Computed values

Calculations on the Ta-Nb-Ga compound TaNb4Ga3 in C2/c, no. 15 with PBEsol yield a density of states within about 0.4 eV of the Fermi energy of 0.668 states/eV per atom.
Calculations on In substituting for Al in Ni4AlGe in Pmc21 (1 in 4) with r²SCAN yield a density of states within about 0.4 eV of the Fermi energy of 0.527 states/eV per atom.
With optPBE-vdW, we obtain for RuRh4Al5 in P4/mmm a density of states within about 0.2 eV of the Fermi energy of 0.228 states/eV per atom.
With PBEsol, we obtain for the Cu-Zn-Bi compound CuZnBi in F-43m, no. 216 an E_form of 0.11 eV/atom.
Calculations on a Fe_Mn center in Y-Mn-Al compound YMn4Al8 in I4/mmm, no. 139 (25% Fe) with HSE06 yield a density of states within about 0.4 eV of the Fermi energy of 0.337 states/eV per atom, a degree of spin polarisation around EF of -36.15 %, a total magnetization of the cell of 12.67 Bohr magnetons and a highest spin moment of any atom of 3.843 Bohr magnetons.
With HSE06, we obtain for CoRuPt2Ni3 in Imm2 (remark: doubtful: the cell isn't fully relaxed) a volume per atom of 13.3 A^3/atom.
Calculations on the (100) face of InNOZn in Pca21, no. 29 (5.9 Å film) with HSE06 yield a theoretical direct gap Eg,dir of 1.749 eV.
Calculations on OSrTeZn in P63mc, no. 186 with PBEsol yield a me* of 0.19 m_0.
With PBEsol+SOC, we obtain for vanadium on the Sn site in berndtite (tin disulfide) in P-3m1, no. 164 (1 in 9) (remark: doubtful) a total magnetization of the cell of 0.998 Bohr magnetons.
With PBEsol, we obtain for a neutral Ge vacancy (next to 4 Cu and 4 Ta) in TaCuGe2 in P4/nmm (32-atom cell) a density of states within about 0.4 eV of the Fermi energy of 0.289 states/eV per atom.
With HSE06, we obtain for a Sn_Ge center (4-fold site) in lanthanum silver zinc germanide (La2AgZn4Ge3) in C222, no. 21 (1 in 9) a density of states within about 0.4 eV of the Fermi energy of 0.209 states/eV per atom.
With PBEsol, we obtain for the (101) surface of Y4ScCu5 in P4/mmm (13.3 Å film) a work function Φ of 3.49 eV.
Calculations on cadmium mercury zinc telluride (Cd2HgZn3Te6) in P31m, no. 157 with B1WC yield a mixing energy relative to CdZnTe2 and HgZnTe2 in the P3m1 structure of 0.485 meV per atom.
Calculations on a Li_Pd center in Zr-Pd-Al compound Zr2PdAl3 in P63/mmc, no. 194 (1 in 6) with PBEsol yield an energy of substitution of 1.95 eV.
Calculations on the (11-20) surface of TiIrGe in P-6m2 (4.2 Å film) with r2SCAN+SOC (remark: doubtful: it includes the strain energy of another functional's geometry) yield a surface formation energy of 1.92 J/m2.
Calculations on a neutral Va_S center (site 8 of 10) in hafnium zirconium niobium sulfide (Hf2Zr2NbS10) in P3m1, no. 156 (45-atom cell, from the pure elements) with MACE-MPA-0 (machine-learned potential) (remark: doubtful: it includes the strain energy of another functional's geometry) yield an E_f of 2.48 eV.